Compound, Space group, System, Method, Result
Hf1 Zr1, -, "(11-20) thin film, around 10 angstroms thick, outermost hafnium swapped out for gallium", PBE, density of electronic states g(E) within roughly 0.2 eV on either side of the Fermi level 1.274 states/eV per atom
1T-niobium disulfide, P-3m1, "atomically thin sheet, 2 layers thick", r²SCAN, density of electronic states g(E) within roughly 0.2 eV on either side of the Fermi level 0.564 states/eV per atom
theta-Al2Cu, I4/mcm, "(101) surface, 5.7 Å film", PBEsol, density of electronic states g(E) within roughly 0.2 eV on either side of the Fermi level 0.329 states/eV per atom
full-Heusler Co2FeSi(110) surface, -, 6.0 Å thick, PBE, density of electronic states g(E) within roughly 0.2 eV on either side of the Fermi level 0.751 states/eV per atom; spin polarization near the Fermi level -28.04 %; largest atomic spin magnetic moment 2.907 Bohr magnetons
Cu1 Y1, -, "(110) thin film, around 7 angstroms thick, outermost yttrium swapped out for zirconium", LDA, density of electronic states g(E) within roughly 0.2 eV on either side of the Fermi level 1.480 states/eV per atom; largest atomic spin magnetic moment 0.000 Bohr magnetons
Cr1 W4, R-3m, -, r2SCAN+rVV10, density of electronic states g(E) within roughly 0.2 eV on either side of the Fermi level 0.473 states/eV per atom
ZrN (zirconium nitride), -, "(10-10) thin film, around 8 angstroms thick, outermost zirconium swapped out for hafnium", PBEsol, density of electronic states g(E) within roughly 0.2 eV on either side of the Fermi level 0.376 states/eV per atom
Mo4 Ta1, Fmmm, -, PW91, density of electronic states g(E) within roughly 0.2 eV on either side of the Fermi level 0.549 states/eV per atom